Calculated properties

We ran r2SCAN on SnSiO3 (P2/c) and found that its C44 is 37.3 GPa, its C55 is 37.2 GPa, its C66 is 25.6 GPa, its C15 is 4.1 GPa, its C25 is 1.1 GPa and its C35 is 5.0 GPa. When Pd8AuIn2 (C2/m) is calculated with r2SCAN, the C46 is 7.1 GPa. We ran r2SCAN on Ir3S4 (C2/m) and found that its C44 is 97.0 GPa, its C55 is 88.3 GPa, its C66 is 84.0 GPa, its C15 is 21.2 GPa, its C25 is -23.5 GPa and its C35 is -10.4 GPa. We ran r2SCAN on La3RhSn3 (C2/m) and found that its C44 is 36.3 GPa, its C55 is 21.8 GPa, its C66 is 26.0 GPa, its C15 is -4.4 GPa, its C25 is 4.3 GPa and its C35 is 1.3 GPa. When Mg5Se4S (Immm) is calculated with r2SCAN, the C44 is 50.3 GPa, the C55 is 45.0 GPa and the C66 is 50.5 GPa. When BaSiB2Se6 (P1) is calculated with r2SCAN, the C45 is 5.3 GPa, the C46 is 5.9 GPa and the C56 is 2.0 GPa. We ran r2SCAN on Y6RhAl2 (P-62m) and found that its C11 is 85.7 GPa, its C12 is 36.4 GPa, its C13 is 47.7 GPa, its C33 is 83.4 GPa and its C44 is 33.7 GPa. We ran r2SCAN on Sc5Si2As (I4/mcm) and found that its C11 is 183 GPa, its C12 is 30.3 GPa, its C13 is 68.5 GPa, its C33 is 107 GPa, its C44 is 64.2 GPa and its C66 is 52.4 GPa. When Zr3Co2Cu3 (P-62m) is calculated with r2SCAN, the C11 is 191 GPa, the C12 is 87.6 GPa, the C13 is 111 GPa, the C33 is 174 GPa and the C44 is 63.3 GPa. We ran r2SCAN on MnPd3Pt4 (C2/m) and found that its C44 is 79.7 GPa, its C55 is 47.1 GPa, its C66 is 52.8 GPa, its C15 is 8.4 GPa, its C25 is -18.5 GPa and its C35 is 9.7 GPa. When ZrMoGe (Pnma) is calculated with r2SCAN, the C11 is 295 GPa, the C12 is 151 GPa, the C13 is 98.0 GPa, the C22 is 240 GPa, the C23 is 120 GPa and the C33 is 341 GPa. When C8H7Co2O6P (Cc) is calculated with r2SCAN+rVV10, the C11 is 95.4 GPa, the C12 is 12.4 GPa, the C13 is 29.2 GPa, the C22 is 25.6 GPa, the C23 is 15.3 GPa and the C33 is 68.9 GPa. We ran r2SCAN on LaWMoSi2C (Pmmm) and found that its C44 is 101 GPa, its C55 is 98.0 GPa and its C66 is 102 GPa. We ran r2SCAN+rVV10 on C12H13O9Rb (P-1) and found that its C44 is 10.2 GPa, its C55 is 13.8 GPa, its C66 is 15.2 GPa, its C14 is 2.1 GPa, its C15 is -3.2 GPa and its C16 is -8.8 GPa. When Bi6GaNb3O18 (P1) is calculated with r2SCAN, the C45 is 1.0 GPa, the C46 is -0.4 GPa and the C56 is -4.0 GPa. We ran r2SCAN on Ca2Cu2Si (C2/c) and found that its C46 is 5.2 GPa. When Sr2Ru2Ga2C (C2/m) is calculated with r2SCAN, the C46 is 3.8 GPa. We ran r2SCAN on K3NaRu2O8 (C2/c) and found that its C11 is 52.6 GPa, its C12 is 21.6 GPa, its C13 is 13.0 GPa, its C22 is 57.1 GPa, its C23 is 14.9 GPa and its C33 is 69.3 GPa. When Ca3MnN4 (Pmn21) is calculated with r2SCAN (remark: elastically unstable), the C44 is 46.0 GPa, the C55 is 50.9 GPa and the C66 is -10.1 GPa. We ran r2SCAN on Sc3Zr2Sb3 (P63/mcm) and found that its C11 is 167 GPa, its C12 is 76.5 GPa, its C13 is 42.3 GPa, its C33 is 185 GPa and its C44 is 46.1 GPa. We ran r2SCAN on V11Pt (Immm) and found that its C44 is 43.1 GPa, its C55 is 85.3 GPa and its C66 is 50.1 GPa. We ran r2SCAN on Y5Ag (C2/m) and found that its C46 is -4.0 GPa. When In2ThBr6 (C2/c) is calculated with r2SCAN+rVV10, the C11 is 32.0 GPa, the C12 is 11.5 GPa, the C13 is 12.0 GPa, the C22 is 39.0 GPa, the C23 is 13.8 GPa and the C33 is 45.9 GPa. When Ag2ZnIn2S5 (Cm) is calculated with r2SCAN, the C44 is 24.3 GPa, the C55 is 22.1 GPa, the C66 is 10.6 GPa, the C15 is -1.6 GPa, the C25 is -3.3 GPa and the C35 is 6.9 GPa.